{"compound": "Sc5Pt3", "space_group": "P4/ncc", "method": "r2SCAN", "net magnetic moment [μB/atom]": 0.04}
{"compound": "monoclinic F12HgRb2Zn3", "space_group": "P2_1/m", "method": "r2SCAN", "net magnetic moment [μB/atom]": 0.11}
{"compound": "trigonal F6O3PbTc2", "space_group": "P-3m1", "method": "r2SCAN", "net magnetic moment [μB/atom]": 0.06}
{"compound": "tetragonal MgSnY2", "space_group": "P4/mmm", "method": "r2SCAN", "net magnetic moment [μB/atom]": 0.00}
{"compound": "tetragonal Al2Cu2FePdTi2", "space_group": "P-4m2", "method": "r2SCAN", "net magnetic moment [μB/atom]": 0.00}
{"compound": "tetragonal AuPu2Tc", "space_group": "P4/mmm", "method": "r2SCAN", "net magnetic moment [μB/atom]": 2.50}
{"compound": "CuNi3Pd2Te8", "space_group": "R3m", "method": "r2SCAN", "net magnetic moment [μB/atom]": 0.02}
{"compound": "Eu2Te4O11", "space_group": "C2/c", "method": "r2SCAN", "net magnetic moment [μB/atom]": 0.71}
{"compound": "Na3BaEu2BiSb2", "space_group": "Amm2", "method": "r2SCAN+rVV10", "net magnetic moment [μB/atom]": 0.00}
{"compound": "GeV4Se4S4", "space_group": "F-43m", "method": "r2SCAN", "net magnetic moment [μB/atom]": 0.55}
{"compound": "orthorhombic BaF11Hf2", "space_group": "Ibam", "method": "r2SCAN", "net magnetic moment [μB/atom]": 0.07}
{"compound": "ScZrNiIr", "space_group": "F-43m", "method": "r2SCAN", "net magnetic moment [μB/atom]": 0.00}
{"compound": "monoclinic Ca2InO6Pd", "space_group": "P2_1/c", "method": "r2SCAN", "net magnetic moment [μB/atom]": 0.10}
{"compound": "rhombohedral BrOSeU", "space_group": "R3m", "method": "r2SCAN+rVV10", "net magnetic moment [μB/atom]": 0.25}
{"compound": "monoclinic CoPdRh6", "space_group": "C2/m", "method": "r2SCAN", "net magnetic moment [μB/atom]": 0.00}
{"compound": "monoclinic O16P4SbV3", "space_group": "Pm", "method": "r2SCAN+U", "net magnetic moment [μB/atom]": 0.25}